Computed values

* gaseous Ti(OtBu)⁻, triplet, anion of: (tert-butoxo)titanium: ωB97M-V//ωB97X-D3(BJ) (remark: the singlet is spin-contaminated, so the true gap is probably about twice this) ΔE_elec(singlet − triplet) 0.40 eV
* gaseous SeI⁺, triplet, cation of: selenium monoiodide: r2SCAN-D4//ωB97X-D3(BJ) (remark: the singlet is spin-contaminated, so the true gap is probably about twice this) ΔE_elec(singlet − triplet) 0.26 eV
* gaseous Te(NH2)⁺, triplet, cation of: amidotellurium: r2SCAN-D4//ωB97X-D3(BJ) (remark: the singlet is spin-contaminated, so the true gap may differ much; a ground state's spin is unsure) ΔE_elec(singlet − triplet) 0.06 eV
* gaseous TaCl2Br2⁻, triplet, anion of: dibromodichlorotantalum: B2GP-PLYP-D3(BJ)//ωB97X-D3(BJ) (remark: the singlet is spin-contaminated, so the true gap is probably about twice this) ΔE_elec(singlet − triplet) 0.27 eV
* gaseous TaCl(NMe2)⁺, triplet, cation of: chloro(dimethylamido)tantalum: ωB97M-V//ωB97X-D3(BJ) (remark: the singlet is spin-contaminated, so the true gap may differ much; a ground state's spin is unsure) ΔE_elec(singlet − triplet) -0.01 eV
* gaseous MoCl(PMe3)2⁻, triplet, anion of: chlorobis(trimethylphosphine)molybdenum: r2SCAN-D4//ωB97X-D3(BJ) (remark: the singlet is spin-contaminated, so the true gap is probably about twice this) ΔE_elec(singlet − triplet) 0.14 eV
* gaseous TaHCl2, name: dichlorohydridotantalum: ωB97M-V//ωB97X-D3(BJ) (remark: the singlet is spin-contaminated, so the true gap is probably about twice this) ΔE_elec(singlet − triplet) 0.19 eV
* gaseous RuMeF3, name: trifluoro(methyl)ruthenium: B2GP-PLYP-D3(BJ)//ωB97X-D3(BJ) (remark: a ground state's spin is unsure) ΔE_elec(singlet − triplet) 0.10 eV
* gaseous MoCl3(NMe2), name: trichloro(dimethylamido)molybdenum: PBE0-D3(BJ)//ωB97X-D3(BJ) (remark: the singlet is spin-contaminated, so the true gap is probably about twice this) ΔE_elec(singlet − triplet) 0.28 eV
* gaseous Cu(OMe)2⁺, triplet, cation of: dimethoxocopper: B2GP-PLYP-D3(BJ)//ωB97X-D3(BJ) (remark: the singlet is spin-contaminated, so the true gap is probably about twice this; a ground state's spin is unsure) ΔE_elec(singlet − triplet) 0.02 eV
* gaseous RhCl(OH)⁻, triplet, anion of: chloro(hydroxo)rhodium: PBE0-D3(BJ)//ωB97X-D3(BJ) (remark: the singlet is spin-contaminated, so the true gap is probably about twice this) ΔE_elec(singlet − triplet) 0.32 eV
* gaseous Co(CO)4⁺, triplet, cation of: tetracarbonylcobalt: PBE0-D3(BJ)//ωB97X-D3(BJ) (remark: a ground state's spin is unsure) ΔE_elec(singlet − triplet) 0.28 eV